compound & system & functional & remark & result \\
\hline
gaseous silicon tetrachloride (SiCl4) & Si atom (bonded to 4 Cl), free molecule & all-electron r2SCAN ΔSCF on r2SCAN+rVV10 geometries & - & Si 2p3/2 binding energy shift relative to Si bonded to 4 H in gas-phase SiH₄ 2.87 eV \\
hydroxylated anatase TiO₂(001) surface (4.7 terminal OH/nm²) & Si atom (in SiH3; bonded to 3 H, and to O of the surface) of the adsorbed product of the step O-H* + SiH3(NiPr2) → O-SiH3* + HNiPr2, surface coverage 0.78 nm⁻² & r2SCAN ΔSCF on r2SCAN+rVV10 geometries & not checked against measurements; the real surface's full reconstruction is left out; the product may have lower forms & ΔE_B(Si 2p3/2) relative to gaseous SiH₃(NiPr₂) (reference Si bound to 3 H and N) 0.26 eV; initial-state component of the Si 2p3/2 core-level binding energy shift, referenced to Si bonded to 3 H and N in isolated gas-phase SiH₃(NiPr₂) 1.15 eV; final-state part of the Si 2p3/2 binding-energy shift vs. Si bonded to 3 H and N in gas-phase SiH₃(NiPr₂) -0.89 eV \\
clean monoclinic ZrO₂(1̄11) slab & Si atom (in C3H9Si; bonded to 3 C, and to O of the surface) of reacted SiMe3(OMe) (split into C3H9Si (on O) and CH3O (on Zr)), surface coverage 0.75 nm⁻² & PBEsol ΔSCF on r2SCAN+rVV10 geometries & not checked against measurements; other products may be lower & core-level Si 2p3/2 binding-energy shift (relative to Si bonded to O and 3 C in gaseous SiMe3(OMe)) -0.35 eV \\
clean (111) surface of copper & Si atom (bonded to 3 H and N, and to 2 Cu of the surface) of intact adsorbed SiH3(NMe2), surface coverage 1.14 nm⁻² & r2SCAN ΔSCF on r2SCAN+rVV10 geometries & not checked against measurements & core-level Si 2p3/2 binding-energy shift (relative to Si bonded to 3 H and N in gaseous SiH3(NMe2), after adding the adsorbate-free surface's work function) -1.27 eV; initial-state part of the Si 2p3/2 shift (relative to Si bonded to 3 H and N in gaseous SiH3(NMe2), after adding the adsorbate-free surface's work function) 1.99 eV; final-state (screening) part of the Si 2p3/2 shift (relative to Si bonded to 3 H and N in gaseous SiH3(NMe2), after adding the adsorbate-free surface's work function) -3.26 eV \\
clean (110) surface of molybdenum & Si atom (bonded to 3 O and C) of intact adsorbed (3-aminopropyl)triethoxysilane, surface coverage 0.65 nm⁻² & r2SCAN ΔSCF on r2SCAN+rVV10 geometries & not checked against measurements & core-level Si 2p3/2 binding-energy shift (relative to Si bonded to 3 O and C in gaseous APTES, after adding the adsorbate-free surface's work function) 0.44 eV; initial-state part of the Si 2p3/2 shift (relative to Si bonded to 3 O and C in gaseous APTES, after adding the adsorbate-free surface's work function) 2.82 eV; final-state (screening) part of the Si 2p3/2 shift (relative to Si bonded to 3 O and C in gaseous APTES, after adding the adsorbate-free surface's work function) -2.38 eV \\
clean wurtzite ZnO(101̄0) & Si atom (in C4H12NSi; bonded to 2 H and N, and to O of the surface) of the adsorbed product of the step SiH2(NEt2)2 → SiH2(NEt2)* + NEt2*, surface coverage 0.75 nm⁻² & HSE06 ΔSCF on r2SCAN+rVV10 geometries & not checked against measurements; the product may have lower forms & ΔE_B Si 2p3/2 relative to SiH2(NEt2)2 in the gas phase, Si with 2 H and 2 N neighbours 0.84 eV \\
bare Al(111) & Si atom (in Cl5Si2; bonded to 3 Cl and Si) of reacted Si2Cl6 (split into Cl5Si2 (on Al) and Cl (on Al)), coverage 0.91 per nm² & r2SCAN ΔSCF on r2SCAN+rVV10 geometries & not checked against measurements; other products may be lower; a charge-transfer final state, so the main line may lie higher & work-function-corrected Si 2p3/2 BE shift (adsorbate-free surface Φ added) relative to Si bonded to 3 Cl and Si in gas-phase Si₂Cl₆ -2.72 eV; Si 2p3/2 binding-energy shift due to final-state screening (relative to Si with bonds to 3 Cl and Si in Si₂Cl₆ vapour, after adding the adsorbate-free surface's work function) -1.88 eV \\
amorphous Al2O3 with 7.2 F per nm² & Si atom (bonded to 2 N and 2 C) of intact adsorbed SiMe2(NMe2)2, coverage 0.90 per nm² & r2SCAN ΔSCF on r2SCAN+rVV10 geometries & not checked against measurements; one small patch, and a learned potential made the glass; the surface is metastable, as it has a lower form & XPS chemical shift of Si 2p3/2 relative to silicon bonded to 2 N and 2 C in gaseous BDMADMS 2.53 eV; initial-state part of the Si 2p3/2 shift (relative to Si bonded to 2 N and 2 C in gaseous SiMe2(NMe2)2) 3.31 eV; final-state (screening) part of the Si 2p3/2 shift (relative to Si bonded to 2 N and 2 C in gaseous SiMe2(NMe2)2) -0.78 eV \\
β-Si₃N₄ (0001) with surface densities of 6.0 nm⁻² for NH₂ and 6.0 nm⁻² for NH & Si atom (in C4H12N2Si; bonded to H and 2 N, and to N of the surface) of the adsorbed product of the step N-SiH(NMe2)2* + H → N-SiH(NMe2)(NMeCH2)* + H2 (earlier: SiH(NMe2)3 binds at N-H and loses NMe2 as HNMe2), surface coverage 0.67 nm⁻² & r2SCAN ΔSCF on r2SCAN+rVV10 geometries & not checked against measurements; the product may have lower forms & ΔBE(Si 2p3/2) relative to Si bonded to H and 3 N in gas-phase SiH(NMe2)3 -1.02 eV; initial-state part of the Si 2p3/2 shift (relative to Si bonded to H and 3 N in gaseous SiH(NMe2)3) -0.06 eV; final-state (screening) part of the Si 2p3/2 shift (relative to Si bonded to H and 3 N in gaseous SiH(NMe2)3) -0.96 eV \\
amorphous SiO₂ with 4.1 OH groups/nm² & Si atom (in C2H7O3Si; bonded to 3 O, and to O of the surface) of the adsorbed product of the step O-Si(OMe)3* + H2O → O-Si(OH)(OMe)2* + MeOH (earlier: Si(OMe)4 binds at O-H and loses OMe as MeOH), surface coverage 0.69 nm⁻² & HSE06 ΔSCF on r2SCAN+rVV10 geometries & not checked against measurements; one small patch, and a learned potential made the glass; the surface is metastable, as it has a lower form; the product may have lower forms & core-level Si 2p3/2 binding-energy shift (relative to Si bonded to 4 O in gaseous Si(OMe)4) 0.45 eV \\
Ru(0001)-(1×1)-H with H in all fcc hollows & Si atom (bonded to 3 H, and to 3 Ru of the surface) of intact adsorbed SiH2, surface coverage 0.99 nm⁻² & RPBE ΔSCF on r2SCAN+rVV10 geometries & not checked against measurements; a bond of the surface opens & Si 2p3/2 BE shift from Si with 2 bonded H neighbors in SiH₂ vapor (WF of the adsorbate-free surface added) -3.83 eV \\
Ge(100)-(2×1) slab with one OH at the same end of every dimer in a row and one H at the opposite end & Si atom (in C4H13N2Si; bonded to H and 2 N, and to O of the surface) of the adsorbed product of the step O-H* + SiH(NMe2)3 → O-SiH(NMe2)2* + HNMe2, surface coverage 0.78 nm⁻² & PBEsol ΔSCF on r2SCAN+rVV10 geometries & not checked against measurements; the product may have lower forms & ΔBE(Si 2p3/2) relative to Si bonded to H and 3 N in gas-phase SiH(NMe2)3 -0.47 eV \\
clean monoclinic HfO₂(1̄11) slab & Si atom (bonded to 4 O, and to O of the surface) of intact adsorbed Si(OEt)4, surface coverage 0.76 nm⁻² & PBEsol ΔSCF on r2SCAN+rVV10 geometries & not checked against measurements & core-level Si 2p3/2 binding-energy shift (relative to Si bonded to 4 O in gaseous Si(OEt)4) 0.67 eV \\
hydroxylated cubic bixbyite Y₂O₃(111) (3.1 bridging OH/nm²) & Si atom (in C3H9Si; bonded to 3 C, and to O of the surface) of reacted SiMe3Cl (split into C3H9Si (on O) and Cl (on Y)), surface coverage 0.52 nm⁻² & HSE06 ΔSCF on r2SCAN+rVV10 geometries & not checked against measurements; other products may be lower & Si 2p3/2 binding energy minus that of Si bonded to 3 C and one Cl in Si(CH3)3Cl gas -2.29 eV \\
pristine hexagonal La₂O₃(0001) & Si atom (in C3H9Si; bonded to 3 C, and to O of the surface) of reacted SiMe3Cl (split into C3H9Si (on O) and Cl (on La)), surface coverage 0.83 nm⁻² & PBEsol ΔSCF on r2SCAN+rVV10 geometries & not checked against measurements; other products may be lower; a little less sure, as it converged slowly & Si 2p3/2 binding energy minus that of Si bonded to 3 C and one Cl in Si(CH3)3Cl gas -1.47 eV \\
Ir(111) surface with a 1/4 ML (2×2) oxygen overlayer in fcc hollow sites & Si atom (in C2H6ClSi; bonded to 2 C and Cl, and to O of the surface) of reacted SiMe2Cl2 (split into C2H6ClSi (on Ir and O) and Cl (on Ir)), surface coverage 0.98 nm⁻² & PBEsol ΔSCF on r2SCAN+rVV10 geometries & not checked against measurements; other products may be lower & core-level Si 2p3/2 binding-energy shift (relative to Si bonded to 2 C and 2 Cl in gaseous SiMe2Cl2, after adding the adsorbate-free surface's work function) -1.62 eV \\
clean bixbyite In₂O₃(111) surface & Si atom (bonded to 2 N and 2 C) of intact adsorbed SiMe2(NMe2)2, surface coverage 0.56 nm⁻² & PBEsol ΔSCF on r2SCAN+rVV10 geometries & not checked against measurements & XPS chemical shift of Si 2p3/2 relative to silicon bonded to 2 N and 2 C in gaseous BDMADMS 1.08 eV \\
F–Si(100)(2×1) with one Si–F bond per dimer atom & Si atom (in C6H16NSi; bonded to 2 H and N, and to F of the surface) of reacted SiH3(NiPr2) (split into C6H16FNSi (with F from the slab, with no bond to the surface) and H (on Si)), surface coverage 0.85 nm⁻² & PBEsol ΔSCF on r2SCAN+rVV10 geometries & not checked against measurements; other products may be lower & ΔE_B(Si 2p3/2) relative to gaseous SiH₃(NiPr₂) (reference Si bound to 3 H and N) 0.57 eV \\
bare Co(0001) & Si atom (in Cl3Si; bonded to 3 Cl, and to 3 Co of the surface) of the adsorbed product of the step SiCl4 → SiCl3* + Cl*, coverage 1.19 per nm² & RPBE ΔSCF on r2SCAN+rVV10 geometries & not checked against measurements; the product may have lower forms & Si 2p3/2 BE shift from Si with 4 bonded Cl neighbors in SiCl₄ vapor (WF of the adsorbate-free surface added) -3.86 eV \\
bare InP(110) & Si atom (in Cl3Si; bonded to 3 Cl, and to P of the surface) of the adsorbed product of the step Si2Cl6 → SiCl3* + SiCl3* (SiCl3 = trichlorosilyl), coverage 0.68 per nm² & r2SCAN ΔSCF on r2SCAN+rVV10 geometries & not checked against measurements; the product may have lower forms & Si 2p3/2 XPS chemical shift referenced to the Si atom bonded to Si and 3 Cl in the free Si₂Cl₆ molecule -1.24 eV; initial-state Si 2p3/2 binding energy shift with respect to Si bound to 3 Cl and another Si in gaseous Si₂Cl₆ 0.47 eV; ΔBE_final-state(Si 2p3/2) vs. Si bonded to 3 Cl and Si in Si₂Cl₆(g) -1.71 eV \\
clean TiN(100) slab & Si atom (in C4H13N2Si; bonded to H and 2 N, and to Ti of the surface) of the adsorbed product of the step SiH(NMe2)3 → SiH(NMe2)2* + NMe2*, surface coverage 0.86 nm⁻² & r2SCAN ΔSCF on r2SCAN+rVV10 geometries & not checked against measurements; the program warned about the relaxation's electronic state; the product may have lower forms; the hole is probably overscreened in this small cell & core-level Si 2p3/2 binding-energy shift (relative to Si bonded to H and 3 N in gaseous SiH(NMe2)3, after adding the adsorbate-free surface's work function) -3.19 eV; final-state (screening) part of the Si 2p3/2 shift (relative to Si bonded to H and 3 N in gaseous SiH(NMe2)3, after adding the adsorbate-free surface's work function) -2.37 eV \\
clean (111) surface of platinum & Si atom (in C5H16NSi2; bonded to N and 2 C, and to Pt of the surface) of reacted SiMe3(NHSiMe3) (split into C5H16NSi2 (on Pt) and CH3 (on Pt)), surface coverage 0.94 nm⁻² & r2SCAN ΔSCF on r2SCAN+rVV10 geometries & not checked against measurements; other products may be lower & core-level Si 2p3/2 binding-energy shift (relative to Si bonded to N and 3 C in gaseous SiMe3(NHSiMe3), after adding the adsorbate-free surface's work function) -0.07 eV; initial-state part of the Si 2p3/2 shift (relative to Si bonded to N and 3 C in gaseous SiMe3(NHSiMe3), after adding the adsorbate-free surface's work function) 2.43 eV; final-state (screening) part of the Si 2p3/2 shift (relative to Si bonded to N and 3 C in gaseous SiMe3(NHSiMe3), after adding the adsorbate-free surface's work function) -2.50 eV \\